formula & space group & case & experimental value & functional & remark & result \\
\hline
Al2Co2Ti & R3m, No. 160 & -2% [0001] uniaxial strain & - & MS0 & - & net magnetization 0.56 Bohr magnetons per atom \\
Li5NBr2 & Immm & +1.5% biaxial strain in the (001) plane & - & DFT-HSE06 & - & theoretical bandgap 3.26 eV \\
Ca4PSe2Cl & I4/mmm, No. 139 & - & - & DFT-PBEsol & - & bulk modulus B0 47 GPa \\
FeNiAs & P-62m & spins parallel & - & TM & doubtful & atomic volume 12.1 Å^3/atom \\
MgZnSeTe & R3m & - & - & DFT-HSE06 & - & theoretical bandgap 1.46 eV \\
Sr2Li2TiSe5 & C2/m & - & - & optPBE-vdW & doubtful: it includes the strain energy of another functional's geometry & E_form -1.56 eV per atom \\
SnAgAs & C2, No. 5 & at the lattice parameters of AuSnAs & - & DFT-PBEsol & - & N(E) within ~0.2 eV of EF 0.236 states/eV per atom \\
AuTa2 & C2/m, No. 12 & - & - & DFT-HSE06 & - & E_form -0.04 eV per atom \\
MnTbSb2 & P4/nmm, No. 129 & (001) plane strained biaxially by -1.2% & - & PBEsol+DMFT & - & max. long-lived d moment (PM state) 3.381 μ_B; largest unscreened (instantaneous) d-shell local moment 3.557 μ_B \\
Sn2HfS5Se & Cm, No. 8 & - & - & r2SCAN+rVV10 & - & atomic volume 23.5 Å^3/atom \\
C2N2Te & Cmce, No. 64 & - & - & r2SCAN+rVV10 & - & theoretical bandgap 3.35 eV \\
NiIrMnTi & P42/mmc, No. 131 & - & - & DFT-PBEsol & doubtful: it relaxed to a cell whose proportions differ from the given one's by over 8%; without LO-TO splitting & highest phonon wavenumber at q = 0 (without LO–TO splitting) 297 1/cm \\
SiSe2 & P-3m1, No. 164 & (0001) plane strained biaxially by +1.5% & unstrained SiSe2 (phase not stated): band gap 2.4 eV & HSE06+D3 & - & theoretical bandgap 1.21 eV \\
VTaN2 & P-3m1, No. 164 & - & - & MACE-MPA-0 (machine-learned potential) & - & bulk modulus B0 312 GPa \\
HfVS2Se2 & C2/m, No. 12 & - & - & DFT (LDA) & - & N(E) within ~0.2 eV of EF 0.534 states/eV per atom; degree of spin polarisation around EF 81.57 %; largest on-site spin moment 1.157 μ_B \\
VPd5 & Cmmm & -2.4% biaxial strain in the (100) plane, other dimensions held & - & SOGGA & - & N(E) within ~0.2 eV of EF 0.991 states/eV per atom; largest on-site spin moment 0.002 μ_B; strain energy 26.12 meV/atom; mean biaxial stress (tension positive) -13.16 GPa \\
PdFe2Ti3 & P4/mmm, No. 123 & - & - & MACE-MPA-0 (machine-learned potential) & - & atomic volume 13.9 Å^3/atom \\
MnS2 & P63mc & spins up-up-down-down & - & DFT-HSE06 & - & net magnetization 0.00 Bohr magnetons per atom \\
AlSnMg6 & P4/mmm, No. 123 & - & - & OFR2 & - & E_form -0.06 eV per atom \\
C6H2Br2N2O & P212121, No. 19 & at 4 GPa & - & HSE06+D3 & - & first-shell C bond distance (max.) 1.426 Å; volume change -19.18 % \\
PbCdNaSb & F-43m, No. 216 & - & - & DFT-HSE06 & doubtful: it includes the strain energy of another functional's geometry & E_form -0.08 eV per atom \\
AuHSe & P-1, No. 2 & - & - & rev-vdW-DF2 & - & N(E) within ~0.2 eV of EF 0.467 states/eV per atom; G_VRH 6.80 GPa; Hill Young's modulus EH 17.63 GPa; ν_VRH 0.296 \\
NbTi2Hf2N5 & R-3m, No. 166 & (0001) plane strained biaxially by -1.2% & - & DFT-PBEsol & - & N(E) within ~0.2 eV of EF 0.343 states/eV per atom; strain energy 4.839 meV/atom; mean biaxial stress (tension positive) -6.164 GPa \\
BiAgPd3Ni3 & Amm2, No. 38 & spin-paired calculation & - & HISS & doubtful: it includes the strain energy of another functional's geometry & ΔE relative to the ferromagnetic (FM) start 842.5 meV per Ni atom \\